Computed values

When a freestanding (001)-oriented HfO2 thin film 6 cation layers thick, cut from the ferroelectric orthorhombic Pca2_1 phase (polar axis c, with 1 × (Cl⁻ added on the positive face and H⁺ added on the negative face) per 26 Å² cell) is calculated with r2SCAN on r2SCAN+rVV10 geometries (remark: not checked against measurements), the surface energy γ (mean of both faces, relative to the crystal and free HCl at 0 K) is 1.3 J m-2, the energy measured from the monoclinic (P21/c) bulk and a reservoir of free HCl at 0 K is 408.8 meV per cation and the total energy of the corresponding bulk phase relative to the bulk m-phase (P21/c) is 61.7 meV per cation.

When CCN adsorbed on θ-CuAl2(001) with Al termination is calculated with optB88-vdW//rev-vdW-DF2 (remark: the same calculation in rev-vdW-DF2 missed its lab check), the formation energy (gas-phase references: CH4, NH3, H2) is 2.89 eV.

We ran HSE06 on r2SCAN+rVV10 geometries on Gd,F-codoped polar orthorhombic ZrO2 (Pca2₁) with Gd on 3.12% of cation sites and F on 1.56% of anion sites (stress-free, one quasi-random Zr31GdO63F cell, lowest unconstrained path found for polarization reversal in 32 formula units) (remark: not checked against measurements; its saddle is one of uniform reversal) and found that its ferroelectric switching barrier is 38.3 meV per formula unit.

When a surface Ni atom (bonded to 6 Al and 4 Ni, and to Cl and Ga of the adsorbate; 0.1 Å below the adsorbate-free surface's top heavy atom) beside reacted GaCl3 (split into Cl2Ga (on Al and Ni) and Cl (on Al and Ni)) on clean NiAl(110) surface (coverage 1.08 per nm²) is calculated with PBEsol ΔSCF on r2SCAN+rVV10 geometries (remark: its lab check passed, but had no case like this; other products may be lower), the Ni 2p3/2 XPS peak position on a Fermi-referenced binding-energy scale calibrated with one measured line is 852.54 eV and the binding energy offset of the nickel 2p3/2 photoemission peak from the substrate's own peak is -0.33 eV.

When As incorporated on the O sublattice (As_O) in α-aluminum oxide [#167] (charge 0, spin 1/2, about C2 symmetry, nucleus: As with 4 Al at 2.15 to 2.28 Å, part of the defect and with the most spin) is calculated with r2SCAN on HSE06 geometries, the arsenic-75 quadrupolar coupling constant C_Q is 347 MHz and the local spin population from Voronoi analysis is 0.590 electrons.

We ran RPBE on rescaled r2SCAN geometries on chlorine trapped by the iridium vacancy in cubic Al1 Ir1 [#221] (Cl next to 8 Al and 1 Ir, including the vacancy's formation, Cl taken from Cl2 gas, removed Ir referred to the pure element) (remark: not checked against measurements; the real crystal is probably full of vacancies, unlike this ideal one) and found that its heat of solution without zero-point correction is 4.33 eV and its E_sol incl. r2SCAN ZPE is 4.35 eV.

When hexafluoroacetylacetone (enol) adsorbed on bare Mo(110) (coverage 0.89 per nm², intact) is calculated with r2SCAN+rVV10, the shortest O_ads–Mo_surf bond distance is 2.10 Å, the shortest C_ads–Mo_surf bond distance is 2.16 Å, the largest change in C-O bond length on adsorption is 0.173 Å, the maximum change in C–C bond length upon adsorption is 0.106 Å and the largest change in C-F bond length on adsorption is 0.042 Å.

When gaseous Be(BH4)2 in the saturated vapor over solid Be(BH4)2 (chain structure, space group I41cd, 8 formula units per primitive cell) is calculated with rev-vdW-DF2 (remark: this method missed its lab check on differences between like compounds; melting and decomposition are ignored; this functional's sublimation energies depend on the pseudopotentials), the amount fraction at the temperature at which the equilibrium vapour pressure is 1 Torr is 1.

We ran vdW-DF2 on SiMe3(OH) adsorbed on bare RuAl(110) (coverage 1.00 per nm², intact) and found that its shortest O_ads–Ru_surf bond distance is 2.44 Å.

When a Ga atom (neighbours O at 1.90, 1.93, 1.94, 1.98 and 1.98 Å; H at 2.11 Å; nearest metal Ga at 2.98 Å; 2.11 Å from the defect) at interstitial H (charge 0; as H on metal; nearest metals Zn at 1.7 Å, Ga at 2.1 Å, Ga at 2.6 Å, In at 2.9 Å and In at 3.3 Å) in amorphous InGaZnO4 (cooled at 3 K/ps) is calculated with r2SCAN meta-GGA (remark: a learned potential made the glass; the structure isn't a minimum in HSE06; this method's Ga and In couplings were 30 to 70% too small in two measured radicals; the isotropic part lacks core polarization; this form is never the stable one in HSE06), the a_iso for ⁶⁹Ga is -73.1 MHz, the ⁶⁹Ga hyperfine tensor eigenvalue closest to zero is -62.3 MHz, the ⁶⁹Ga HFC tensor principal value of intermediate magnitude is -78.1 MHz and the largest-magnitude principal component of the gallium-69 hyperfine interaction is -78.7 MHz.

We ran rev-vdW-DF2 on Ti(CH3NCH2)(N(CH3)2)3 adsorbed on Si-terminated TiSi(210) (axes b < c < a) and found that its smallest bond length between Ti of the adsorbate and Si of the surface is 2.75 Å, its shortest bond between an Ti atom of the adsorbate and an Ti atom of the surface is 3.29 Å, its smallest bond length between C of the adsorbate and Si of the surface is 2.17 Å, its smallest bond length between C of the adsorbate and Ti of the surface is 2.41 Å, its smallest bond length between H of the adsorbate and Ti of the surface is 2.04 Å and its smallest bond length between N of the adsorbate and Ti of the surface is 2.11 Å.

When the gas-phase reaction SbCl3(PMe3) → SbCl3 + PMe3 is calculated with PBE0-D3(BJ), the d(Sb-P) to the leaving ligand in the reactant is 2.562 Å, the total Wiberg-Mayer bond index to the leaving ligand is 0.75, the compliance-based force constant of the bond that breaks is 144 N/m, the Q_Bader(L), L = leaving ligand, reactant geometry is 0.42 e and the non-ZPE-corrected dissociation energy to fragments in their unrelaxed geometries is 253 kJ mol⁻¹.

When Rh(CH3NC(CH3)NCH2)(CO)2 adsorbed on Rh(111) precovered with 23.5 B per nm² (1.57 nm² cell) is calculated with rev-vdW-DF2 (remark: this method missed its lab check on clean surfaces; the surface itself rearranges; the layer rearranges into a lower form than its reference; an adsorbed state may be short-lived; the search may have missed a lower arrangement of the layer), the E_f [Rh(s)/CH4(g)/NH3(g)/H2O(g)/H2(g) references] is 5.84 eV.

When the vacancy (Vac_Ge) in germanium-I (at the measured lattice, charge -1, spin 1/2, about Cs symmetry, nucleus: Ge with 4 Ge at 2.46 to 2.53 Å, 5.75 Å from the atom with the most spin) is calculated with r2SCAN on HSE06 geometries (remark: probably depends on the cell's size; sensitive to the k-mesh; the isotropic part lacks core polarization), the ⁷³Ge isotropic HF parameter a is -16.1 MHz and the uniaxial part (A∥ − A_iso)/2 of the Ge-73 hyperfine tensor is -1.93 MHz.

We ran ωB97X-D3(BJ) on gaseous SiCl2(SH)⁻ (singlet, anion of: dichloro(sulfanyl)silicon) and found that its Si partial atomic charge (Hirshfeld) is -0.08 e, its Hirshfeld charge per Cl atom is -0.32 e and its Hirshfeld charge of the sulfanyl group is -0.28 e.

We ran transition-state theory on r2SCAN+rVV10 on the reaction O-H* + Hf(NMe2)4 → O-Hf(NMe2)3* + HNMe2 (Hf(NMe2)4 = tetrakis(dimethylamido)hafnium) at a full inhibitor layer of butylphosphonic acid (bound by BuPO3H2 + OH* → PC4H10O3* + H2O; 3.4 per nm²) on amorphous SiO2 with 4.1 OH per nm² (1.45 nm² cell, gas at 10 Pa) (remark: not checked against measurements; from a constrained structure, not a true saddle; one patch of a glass that a learned potential made; the final products' energy is unknown; the slab has a lower form; with estimated vibrations) and found that its log10 of the net turnover frequency in s⁻¹ at 150 °C, neglecting competing reactions is -52.3, its log10 of the net turnover frequency in s⁻¹ at 250 °C, neglecting competing reactions is -43.3 and its log10 of the net turnover frequency in s⁻¹ at 350 °C, neglecting competing reactions is -37.2.

We ran HSE06 hybrid DFT on an interstitial H atom (H_i) in 4H-silicon carbide (4H polytype, charge 0, spin 1/2, about C3v symmetry, nucleus: Si with 4 C at 1.88 to 1.90 Å, 3.65 Å from the atom with the most spin, mean of 3 alike) (remark: this charge is never the stable one) and found that its local spin population from Voronoi analysis is 0.005 electrons, its spin-up minus spin-down s occupation in the atom's PAW sphere is 0.001 electrons, its net p-electron spin within the atom's projector augmented-wave sphere is 0.001 electrons and its d-orbital spin population in the atom's PAW sphere is 0.001 electrons.

We ran LAK on r2SCAN geometries on an In atom (with a share of the trapped electrons; neighbours O at 2.12, 2.16, 2.18 and 2.46 Å; nearest metal Ga at 2.67 Å; 1.44 Å from the defect) at an O vacancy (charge 0; the missing O was bonded to 1 In, 2 Ga and 1 Zn; nearest metals In at 1.4 Å, Ga at 1.8 Å, Zn at 2.5 Å, Ga at 2.5 Å and Ga at 3.5 Å) in amorphous In-Ga-Zn-O (In:Ga:Zn = 1:2:1) (remark: such values missed their lab check, which had only other elements; a learned potential made the glass) and found that its C_Q(¹¹⁵In) is 304 MHz and its asymmetry η_Q of the quadrupole coupling tensor is 0.74.

We ran PBEsol (partly with r2SCAN force constants) + T-matrix and Boltzmann transport on Rh on a lattice site (Rh_C) in diamond (carbon) (charge +1, no free-carrier scattering, 1e20 defects/cm³) (remark: the same calculation in r2SCAN missed its lab check on dopants that give free carriers; from a small supercell, whose images affect the defect strongly) and found that its mode-averaged phonon-defect scattering rate at 4 THz with only the interatomic force constants (IFCs) perturbed is 0.16 ns⁻¹, its mode-averaged phonon-defect scattering rate at 6 THz with only the interatomic force constants (IFCs) perturbed is 0.85 ns⁻¹, its mode-averaged phonon-defect scattering rate at 8 THz with only the interatomic force constants (IFCs) perturbed is 3.2 ns⁻¹, its mode-averaged phonon-defect scattering rate at 12 THz with only the interatomic force constants (IFCs) perturbed is 70 ns⁻¹, its mode-averaged phonon-defect scattering rate at 16 THz with only the interatomic force constants (IFCs) perturbed is 130 ns⁻¹ and its mode-averaged phonon-defect scattering rate at 24 THz with only the interatomic force constants (IFCs) perturbed is 87 ns⁻¹.

We ran r2SCAN meta-GGA on the tetragonal magnesium fluoride(110) surface [#136] (rutile-type structure, 16.3 Å slab, relaxed in the 1×1 cell, cut between atomic planes 0.69 Å apart, with F outermost on both sides) (remark: may be a surface state) and found that its ionization potential (IP) of the highest occupied state is 9.28 eV.

We ran RPBE on the Cu monomer on Co(0001) with a quarter of the first-layer atoms replaced by Mo (remark: the same calculation in r2SCAN+rVV10 missed its lab check on metal adatoms; the added element's arrangement is assumed) and found that its energy of adsorption from the free atom (negative for stable adsorption) is -2.780 eV.

We ran HSE06 hybrid DFT on Se incorporated on the O sublattice (Se_O) in wurtzite zinc(II) oxide [#186] (neutral) and found that its Se–Zn distance to the 3 nearest Zn neighbors is 2.31 Å, its Se–Zn stretching force constant for the 3 nearest Zn neighbors is 8.0 eV/Å², its interatomic distance r(Se–Zn) to the 4th closest Zn atom is 2.35 Å and its bond-stretching force constant k between Se and its 4th closest Zn atom is 6.6 eV/Å².

When an O atom (bonded to 3 In; 3.84 Å from the defect) at an O vacancy (charge +2; the missing O was bonded to 4 In; nearest metals In at 2.2 Å, In at 2.2 Å, In at 2.7 Å, In at 3.4 Å and In at 3.7 Å) in amorphous In-Ga-Zn-O (In:Ga:Zn = 4:1:1) is calculated with HSE06 on r2SCAN geometries (remark: such values missed their lab check; a learned potential made the glass; includes a lasting rearrangement of the glass), the ¹⁷O C_Q is 5.42 MHz.

We ran DD-PBE0 on V_O in a-In-Ga-Zn-O (In:Ga:Zn = 1:4:1) (174-atom sample no. 1) (remark: a learned potential made the glass; not checked against measurements; corrected for the glass's own relaxation; a lower path may be missing) and found that its migration energy for long-range transport measured from the global-minimum site, charge state +2 is 2.27 eV.